Simulation summary

the reaction AlH(CH3)2I* + ScI2* → Al(CH3)2I* + ScHI2* on Al/Sc-terminated Al3Sc(111) by harmonic transition-state theory on rev-vdW-DF2 (remark: this method missed its lab check on barriers; the barrier may be too low, as DFT didn't follow the whole path; a lower minimum lies just before the saddle) => log10 of the forward rate constant in site⁻¹ s⁻¹ at 200 °C and unit coverages 13.0, log10 of the forward rate constant in site⁻¹ s⁻¹ at 300 °C and unit coverages 13.1, log10 of the forward rate constant in site⁻¹ s⁻¹ at 400 °C and unit coverages 13.1
formation of adsorbed cyclopentadiene and H* from cyclo[CH2CH2CHCHCH]* on Cu(111) by harmonic transition-state theory on optB88-vdW//rev-vdW-DF2 (remark: the same calculation in rev-vdW-DF2 missed its lab check on barriers) => log10 of the rate constant of the forward reaction in s⁻¹ at 200 °C 7.7, log10 of the rate constant of the forward reaction in s⁻¹ at 300 °C 8.7, log10 of the rate constant of the forward reaction in s⁻¹ at 400 °C 9.4, log10 of the reverse rate constant in s⁻¹ at 300 °C, per site at unit coverages 8.9
the reaction Ru(cymene)(chd)* + O* → Ru(cyclo[C(CH(CH2)(CH3))CHCHC(CH3)CHCH])(chd)* + OH* on Ru(10-15), chd: 1,3-cyclohexadiene, cymene: p-cymene by harmonic transition-state theory on RPBE//rev-vdW-DF2 (remark: close to its periodic image, so may depend on the cell's size; the barrier may be far too high, as the path may not begin at the reactant's lowest pose) => log10 of the forward rate constant in site⁻¹ s⁻¹ at 200 °C and unit coverages -9.6, log10 of the forward rate constant in site⁻¹ s⁻¹ at 300 °C and unit coverages -5.7, log10 of the forward rate constant in site⁻¹ s⁻¹ at 400 °C and unit coverages -2.9, log10 of the reverse rate constant in s⁻¹ at 300 °C, per site at unit coverages -0.2
reaction Ir(MeCp)(cod)* → Ir(cyclo[C(CH2)CHCHCHCH])(cod)* + H* on Ir(111) precovered with 0.6 (MeCp) per nm², 1.61 nm² cell, cod: 1,5-cyclooctadiene by harmonic transition-state theory on r²SCAN+rVV10//rev-vdW-DF2 (remark: the same calculation in rev-vdW-DF2 missed its lab check on clean surfaces' barriers; may be too fast, as any rise to the separated fragments isn't counted) => log10 of the rate constant of the forward reaction in s⁻¹ at 200 °C 6.0, log10 of the rate constant of the forward reaction in s⁻¹ at 300 °C 7.2, log10 of the rate constant of the forward reaction in s⁻¹ at 400 °C 8.0
CCCC(ads) → 2 C2(ads) on Al3Ta(110) with Al termination by harmonic transition-state theory on rev-vdW-DF2 (remark: this method missed its lab check on barriers) => log10 of the rate constant of the forward reaction in s⁻¹ at 200 °C 6.0, log10 of the rate constant of the forward reaction in s⁻¹ at 300 °C 7.3, log10 of the rate constant of the forward reaction in s⁻¹ at 400 °C 8.3
the reaction Ir(CH2CHCH2)3* + H* → Ir(CH2CHCH2)2* + CH3CHCH2* on Si-terminated IrSi(011) (axes b < a < c) by harmonic transition-state theory on r²SCAN+rVV10//rev-vdW-DF2 (remark: the same calculation in rev-vdW-DF2 missed its lab check on barriers; DFT didn't follow the whole path) => log10 of the forward rate constant in site⁻¹ s⁻¹ at 200 °C and unit coverages 2.1, log10 of the forward rate constant in site⁻¹ s⁻¹ at 300 °C and unit coverages 4.1, log10 of the forward rate constant in site⁻¹ s⁻¹ at 400 °C and unit coverages 5.5, log10 of the reverse rate constant in s⁻¹ at 300 °C, per site at unit coverages -11.0
reaction Rh(acac)(CO)2* → Rh(acac)(CO)* + CO* on Rh(111) precovered with 3.8 NH per nm², 1.57 nm² cell, acac: acetylacetonate by harmonic transition-state theory on r²SCAN+rVV10//rev-vdW-DF2 (remark: the same calculation in rev-vdW-DF2 missed its lab check on clean surfaces' barriers; the slab's lower magnetic state isn't used; may be too fast, as any rise to the separated fragments isn't counted) => log10 of the rate constant of the forward reaction in s⁻¹ at 200 °C 8.8, log10 of the rate constant of the forward reaction in s⁻¹ at 300 °C 9.5, log10 of the rate constant of the forward reaction in s⁻¹ at 400 °C 10.1, log10 of the reactive uptake coefficient at 300 °C, excluding site blocking by the layer 0.0
reaction Ti(CH3)Cp2* → TiCp2* + CH3* on Al-terminated Al3Ti(110) by harmonic transition-state theory on optB88-vdW//rev-vdW-DF2 (remark: the same calculation in rev-vdW-DF2 missed its lab check on barriers; only an estimate, as no saddle converged) => log10 of the rate constant of the forward reaction in s⁻¹ at 200 °C 11.0, log10 of the rate constant of the forward reaction in s⁻¹ at 300 °C 11.3, log10 of the rate constant of the forward reaction in s⁻¹ at 400 °C 11.6
reaction Ta(N(CH3)2)3* → Ta(N(CH3)2)2* + N(CH3)2* on N-terminated ε-TaN(10-11) by harmonic transition-state theory on r²SCAN+rVV10//rev-vdW-DF2 (remark: the same calculation in rev-vdW-DF2 missed its lab check on barriers) => log10 of the rate constant of the forward reaction in s⁻¹ at 200 °C 6.1, log10 of the rate constant of the forward reaction in s⁻¹ at 300 °C 7.3, log10 of the rate constant of the forward reaction in s⁻¹ at 400 °C 8.1, log10 of the reverse rate constant in s⁻¹ at 300 °C, per site at unit coverages 1.3
dissociation step Mo(OH)N(ad) → MoN(ad) + OH(ad) on β-Mo2N(001) with mixed Mo/N termination by harmonic transition-state theory on optB88-vdW//rev-vdW-DF2 (remark: the same calculation in rev-vdW-DF2 missed its lab check on barriers) => log10 of the rate constant of the forward reaction in s⁻¹ at 200 °C -1.1, log10 of the rate constant of the forward reaction in s⁻¹ at 300 °C 1.3, log10 of the rate constant of the forward reaction in s⁻¹ at 400 °C 2.9, log10 of the reverse rate constant in s⁻¹ at 300 °C, per site at unit coverages 9.6
reaction Al(N(CH3)2)(Me-amd)* → Al(N(CH3)2)* + Me-amd* on Al-terminated RuAl(100), Me-amd: N,N'-dimethylacetamidinate by harmonic transition-state theory on r²SCAN+rVV10//rev-vdW-DF2 (remark: the same calculation in rev-vdW-DF2 missed its lab check on barriers) => log10 of the rate constant of the forward reaction in s⁻¹ at 200 °C 6.3, log10 of the rate constant of the forward reaction in s⁻¹ at 300 °C 7.6, log10 of the rate constant of the forward reaction in s⁻¹ at 400 °C 8.5, log10 of the reverse rate constant in s⁻¹ at 300 °C, per site at unit coverages 6.6
cyclo[CH2CH2CHCHCH]* dissociation to CpH* and H* over Al/Rh-terminated RhAl(110) by harmonic transition-state theory on r²SCAN+rVV10//rev-vdW-DF2 (remark: the same calculation in rev-vdW-DF2 missed its lab check on barriers) => log10 of the rate constant of the forward reaction in s⁻¹ at 200 °C 6.5, log10 of the rate constant of the forward reaction in s⁻¹ at 300 °C 7.7, log10 of the rate constant of the forward reaction in s⁻¹ at 400 °C 8.6, log10 of the reverse rate constant in s⁻¹ at 300 °C, per site at unit coverages 2.4
the reaction MoH2Cp2* + O* → MoH2(Cp)* + cyclo[CH(O)CHCHCHCH]* on Mo(110) by harmonic transition-state theory on optB88-vdW//rev-vdW-DF2 (remark: the same calculation in rev-vdW-DF2 missed its lab check on barriers; a lower minimum lies just before the saddle) => log10 of the forward rate constant in site⁻¹ s⁻¹ at 200 °C and unit coverages 3.7, log10 of the forward rate constant in site⁻¹ s⁻¹ at 300 °C and unit coverages 5.4, log10 of the forward rate constant in site⁻¹ s⁻¹ at 400 °C and unit coverages 6.6
SiF3I(a) → SiF3(a) + I(a) on NiSi(111)-Ni/Si by harmonic transition-state theory on r²SCAN+rVV10//rev-vdW-DF2 (remark: the same calculation in rev-vdW-DF2 missed its lab check on barriers) => log10 of the rate constant of the forward reaction in s⁻¹ at 200 °C 8.6, log10 of the rate constant of the forward reaction in s⁻¹ at 300 °C 9.2, log10 of the rate constant of the forward reaction in s⁻¹ at 400 °C 9.7, log10 of the reverse rate constant in s⁻¹ at 300 °C, per site at unit coverages -5.4, log10 of the probability of reaction per surface impingement from the gas at 300 °C -3.5
CHCC* → CH* + C2* on Si-terminated tetragonal MoSi2(112) by harmonic transition-state theory on RPBE//rev-vdW-DF2 (remark: the surface itself rearranges; a much lower path may exist) => log10 of the rate constant of the forward reaction in s⁻¹ at 200 °C -11.4, log10 of the rate constant of the forward reaction in s⁻¹ at 300 °C -7.1, log10 of the rate constant of the forward reaction in s⁻¹ at 400 °C -4.1, log10 of the reverse rate constant in s⁻¹ at 300 °C, per site at unit coverages 1.0
H2* → 2 H* on Al/Ni-terminated NiAl(110) by harmonic transition-state theory on rev-vdW-DF2 (remark: this method missed its lab check on barriers; DFT didn't follow the whole path) => log10 of the rate constant of the forward reaction in s⁻¹ at 200 °C 8.8, log10 of the rate constant of the forward reaction in s⁻¹ at 300 °C 9.0, log10 of the rate constant of the forward reaction in s⁻¹ at 400 °C 9.2, log10 of the reverse rate constant in s⁻¹ at 300 °C, per site at unit coverages 6.9, log10 of the probability of reaction per surface impingement from the gas at 300 °C -2.7